Calculated properties

At the r2SCAN+rVV10//rev-vdW-DF2 level, CF3C(O)CHC(CF2)OH* dissociating to CF2C(O)CHC(CF3)O* + H* on Al/Cu-terminated η2-CuAl(001) (b < c < a) (remark: the same calculation in rev-vdW-DF2 missed its lab check; the surface itself rearranges) shows an activation barrier from the adsorbed reactant of 0.69 eV.
At the rev-vdW-DF2 level, the reaction CH3CH2OH* → CH2CH2OH* + H* on Ru(0001) precovered with 3.1 Me-amd per nm² (1.59 nm² cell, Me-amd: N,N'-dimethylacetamidinate) (remark: this method missed its lab check on clean surfaces' barriers) shows an activation barrier from the adsorbed reactant of 1.09 eV, a reverse activation barrier from the separately adsorbed products of 0.60 eV and an energy of the transition state relative to the gas-phase reactant of 0.64 eV.
At the optB88-vdW//rev-vdW-DF2 level, the reaction CH2CHNCH2* → CH2CHNCH* + H* on Al-terminated NiAl(100) (remark: the same calculation in rev-vdW-DF2 missed its lab check) shows an activation barrier from the adsorbed reactant of 0.99 eV and an energy of the transition state relative to the gas-phase reactant of -2.46 eV.
At the r2SCAN+rVV10//rev-vdW-DF2 level, *Zr(CH3)2 decomposition to *Zr(CH3) + *CH3 over the Si-terminated (021) facet of ZrSi2 (lattice constants c < a < b) (remark: the same calculation in rev-vdW-DF2 missed its lab check; the barrier may be too low, as DFT didn't follow the whole path) shows an activation barrier from the adsorbed reactant of 0.29 eV.
According to RPBE//rev-vdW-DF2, the reaction RuCl4* → RuCl3* + Cl* on Ru/Si-terminated CsCl-type RuSi(110) precovered with 4.1 N(CH3)2 per nm² (0.97 nm² cell) (remark: the surface itself rearranges; the layer rearranges into a higher form than its reference, and a lower one may exist; an adsorbed state may be short-lived; the saddle has no imaginary mode on a rigid slab; the reactant is unbound in this method, so this means little) has an activation barrier from the adsorbed reactant of 0.00 eV.
According to rev-vdW-DF2, the reaction Cu(P(CH3)3)(Cp)* → Cu(Cp)* + P(CH3)3* on Al-terminated θ-CuAl2(001) precovered with 6.6 CH3 per nm² (lateral cell area: 1.83 nm²) (remark: this method missed its lab check on clean surfaces' barriers; the surface itself rearranges; the layer rearranges into a higher form than its reference, and a lower one may exist) has an activation barrier from the adsorbed reactant of 0.78 eV and an energy of the transition state relative to the gas-phase reactant of 0.17 eV.
At the rev-vdW-DF2 level, the surface reaction HCl(a) → Cl(a) + H(a) over Si-terminated PtSi(011) (cell axes b < a < c) precovered by F at 10.1 per nm² (lateral cell area: 1.58 nm²) (remark: this method missed its lab check on clean surfaces' barriers; the surface itself rearranges; the layer rearranges into a lower form than its reference; an adsorbed state may be short-lived; the layer has a lower arrangement that the search missed; the barrier may be far too high, as the path may not begin at the reactant's lowest pose; counts from the reactant's rearranged layer; the top may be too high, as its layer is in a higher form than the reactant's; may include a further rebuilding of the surface; the saddle is mainly another motion than the bond's breaking) shows an activation barrier from the adsorbed reactant of 0.55 eV.
At the rev-vdW-DF2 level, the reaction SiClI* → SiI* + Cl* on Ni/Si-terminated NiSi(010) (axes b < a < c) (remark: this method missed its lab check) shows an activation barrier from the adsorbed reactant of 0.61 eV.
According to rev-vdW-DF2, the reaction cyclo[CH(SiI2)CHCHCHCH]* → cyclo[CH(SiI)CHCHCHCH]* + I* on Si/Ti-terminated Ti5Si3(0001) (remark: this method missed its lab check; the surface itself rearranges; the program warned about an electronic state) has an activation barrier from the adsorbed reactant of 0.64 eV.
At the optB88-vdW//rev-vdW-DF2 level, the reaction Ti(CH3)Cl3* → Ti(CH2)Cl3* + H* on Si-terminated C54-TiSi2(111) precovered with 10.3 Cl per nm² (1.36 nm² cell) (remark: the same calculation in rev-vdW-DF2 missed its lab check on clean surfaces' barriers; the surface itself rearranges; the layer rearranges into a lower form than its reference; it may split as it lands; the layer has a lower arrangement that the search missed; counts from the reactant's rearranged layer; the top may be too high, as its layer is in a higher form than the reactant's; may include a further rebuilding of the surface) shows an activation barrier from the adsorbed reactant of 1.84 eV.
According to RPBE//rev-vdW-DF2, the reaction (CH3)3CNH2* → CH3C(CH2)(CH3)NH2* + H* on Rh(111) precovered with 3.0 PF3 per nm² (1.01 nm² cell) has an activation barrier from the adsorbed reactant of 1.30 eV and an energy of the transition state less that on the clean surface, both relative to the gas of 0.43 eV.
At the rev-vdW-DF2 level, the reaction Al(C2H5)3* → Al(C2H5)2* + C2H5* on Al-terminated RuAl(100) precovered with 2.5 Me-amd per nm² (1.61 nm² cell, Me-amd: N,N'-dimethylacetamidinate) (remark: this method missed its lab check on clean surfaces' barriers; the layer rearranges into a higher form than its reference, and a lower one may exist) shows an activation barrier from the adsorbed reactant of 0.88 eV and an energy of the transition state relative to the gas-phase reactant of -0.10 eV.
At the optB88-vdW//rev-vdW-DF2 level, Mo(NH)(PF3)4* → Mo(PF3)4* + NH* on the Mo/N-terminated β-Mo2N(001) surface (remark: the same calculation in rev-vdW-DF2 missed its lab check; a bond is so stretched that an adsorbate may be little more than its pieces; further bonds break past the saddle) shows an activation barrier from the adsorbed reactant of 0.46 eV.
According to RPBE//rev-vdW-DF2, the reaction CO* → C* + O* on Si-terminated TaSi2(10-12) precovered with 5.9 O per nm² (1.53 nm² cell) (remark: the surface itself rearranges; the barrier may be too high, as the path starts above the reactants' lowest state) has an activation barrier from the adsorbed reactant of 1.58 eV and a reverse activation barrier from the separately adsorbed products of 2.62 eV.
According to optB88-vdW//rev-vdW-DF2, the surface reaction CCCHCHCO_ads → CCHCHCC_ads + O_ads on single-crystal Ir(100) (remark: the same calculation in rev-vdW-DF2 missed its lab check) has an activation barrier from the adsorbed reactant of 0.84 eV.
According to optB88-vdW//rev-vdW-DF2, *MoOCl4 → *MoCl4 + *O on CO*-precovered Mo(321), 7.2 CO* nm⁻² (lateral cell area: 1.11 nm²) (remark: the same calculation in rev-vdW-DF2 missed its lab check on clean surfaces' barriers; the layer rearranges into a higher form than its reference, and a lower one may exist; it may split as it lands; the saddle has no imaginary mode on a rigid slab; further bonds break past the saddle) has an activation barrier from the adsorbed reactant of 0.18 eV.
According to r2SCAN+rVV10//rev-vdW-DF2, the elementary step SiI3CH3* → CH3* + SiI3* over Mo/Si-terminated MoSi2(110) (tetragonal phase) (remark: the same calculation in rev-vdW-DF2 missed its lab check; a much lower path may exist) has an activation barrier from the adsorbed reactant of 1.98 eV and an energy of the transition state relative to the gas-phase reactant of -0.84 eV.
At the rev-vdW-DF2 level, the reaction CHCHC* → CHC* + CH* on Si-terminated Mo5Si3(110) (remark: this method missed its lab check) shows an activation barrier from the adsorbed reactant of 0.84 eV.
According to RPBE//rev-vdW-DF2, Ni(CH2CHCH2)(a) → Ni(a) + CH2CHCH2(a) on the Ni2Al3(10-11) surface terminated by Al has an activation barrier from the adsorbed reactant of 0.87 eV.
At the optB88-vdW//rev-vdW-DF2 level, the reaction Si2H6* → 2 SiH3* on Si-terminated CoSi2(111) precovered with 3.4 acac per nm² (1.49 nm² cell, acac: acetylacetonate) (remark: the same calculation in rev-vdW-DF2 missed its lab check on clean surfaces' barriers; the layer has a lower arrangement that the search missed; the barrier may be too high, as the path starts above the reactants' lowest state; the surface itself rearranges; the layer rearranges into a higher form than its reference, and a lower one may exist; the barrier may be too low, as DFT didn't follow the whole path) shows an activation barrier from the adsorbed reactant of 1.67 eV and an energy of the transition state relative to the gas-phase reactant of 1.29 eV.
At the RPBE//rev-vdW-DF2 level, dissociation of adsorbed SiH2I2 into SiHI2* and H* on Si-terminated Mo3Si(110) bearing 3.7 PF3 per nm² (lateral cell area: 1.35 nm²) (remark: the layer rearranges into a higher form than its reference, and a lower one may exist; the saddle is mainly another motion than the bond's breaking; the reactant is unbound in this method, so this means little; the top lies below the separated reactants or products) shows an activation barrier from the adsorbed reactant of -0.01 eV.
According to optB88-vdW//rev-vdW-DF2, the reaction cyclo[C(CH3)(SiCl3)CHCHCHCH]* → (MeCp)* + SiCl3* on Sc/Si-terminated ScSi(010) (axes c < a < b) (remark: the same calculation in rev-vdW-DF2 missed its lab check; the path may rise further; the barrier may be far too high, as the path may not begin at the reactant's lowest pose; only an estimate, as no saddle converged) has an activation barrier from the adsorbed reactant of 0.25 eV and an energy of the transition state relative to the gas-phase reactant of -1.38 eV.
At the RPBE//rev-vdW-DF2 level, SiH4* dissociation to SiH3* + H* on the (100) face of Ni-terminated δ-Ni2Si, axes chosen so that b < a < c, carrying 13.4 Si per nm² (lateral cell area: 1.05 nm²) (remark: the surface itself rearranges; the reactant is unbound in this method, so this means little) shows an activation barrier from the adsorbed reactant of 0.68 eV.
According to rev-vdW-DF2, SiH4* → SiH3* + H* on Si-terminated IrSi(011) (b < a < c) with 7.6 Si nm⁻² preadsorbed (lateral cell area: 1.57 nm²) (remark: this method missed its lab check on clean surfaces' barriers) has an activation barrier from the adsorbed reactant of 0.23 eV, a reverse activation barrier from the separately adsorbed products of 1.11 eV and an energy of the transition state relative to the gas-phase reactant of -0.08 eV.
At the optB88-vdW//rev-vdW-DF2 level, the dissociation of adsorbed CHCCHCC into adsorbed CHCC and CHC on mixed Al/Ir-terminated IrAl(110) precovered with 15.6 aluminum atoms per nm² (lateral cell area: 1.02 nm²) (remark: the same calculation in rev-vdW-DF2 missed its lab check on clean surfaces' barriers; the surface itself rearranges; the barrier may be too high, as the path starts above the reactants' lowest state) shows an activation barrier from the adsorbed reactant of 1.64 eV.
According to rev-vdW-DF2, Hf(NH2)(HI)* formation from Hf(NH3)I* on Hf/N-terminated HfN(100) (remark: this method missed its lab check; probably too high; only an estimate, as no saddle converged; a reactant or product has no intact minimum) has an activation barrier from the adsorbed reactant of 1.00 eV.
At the r2SCAN+rVV10//rev-vdW-DF2 level, the reaction ScCp3* → ScCp2* + (Cp)* on Al/Sc-terminated Al3Sc(111) precovered with 15.3 Al per nm² (lateral cell area: 2.03 nm²) (remark: the same calculation in rev-vdW-DF2 missed its lab check on clean surfaces' barriers; the surface itself rearranges; the layer rearranges into a higher form than its reference, and a lower one may exist; only an estimate, as no saddle converged) shows an activation barrier from the adsorbed reactant of 0.60 eV and an energy of the transition state relative to the gas-phase reactant of -0.34 eV.
At the r2SCAN+rVV10//rev-vdW-DF2 level, Co(CH2CHCH2)(CO)3* → Co(CO)3* + CH2CHCH2* over CoSi(100) terminated by Co and Si, H precoverage 15.4 nm⁻² (lateral cell area: 1.56 nm²) (remark: the same calculation in rev-vdW-DF2 missed its lab check on clean surfaces' barriers; an adsorbed state may be short-lived; DFT didn't follow the whole path; the slab's lower magnetic state isn't used) shows an activation barrier from the adsorbed reactant of 0.74 eV.